Computed values

When interstitial hydrogen close to the interface between Al2SiO5 and GaN(0001) (site in GaN, distance to interface 1 = 3.9 Å, GaN(0001) of Ga polarity next to Al2SiO5, q = +1: bound to 1 N, q = -1: bound to 3 Ga) is calculated with HISS (remark: one site in one model; shallow levels aren't counted; its depth differs with its charge), the thermodynamically stable charge state for EF at the GaN valence band maximum is 1 e and the charge state with the lowest formation energy for EF at the CBM of GaN is -1 e.